DFT results

## gaseous SiF3(iPr-amd)⁻, doublet, anion of: (N,N'-diisopropylacetamidinato)trifluorosilane
ωB97X-D3(BJ) results
remark: the ion is at best metastable
Hirshfeld atomic charge of Si: 0.47 e
lowest Hirshfeld partial charge on any F atom: -0.27 e
most positive Hirshfeld charge on a single F atom: -0.25 e
stockholder (Hirshfeld) charge of the N,N'-diisopropylacetamidinato ligand: -0.70 e
Hirshfeld spin population on the Si atom: 0.04
Hirshfeld spin population per F atom: 0.00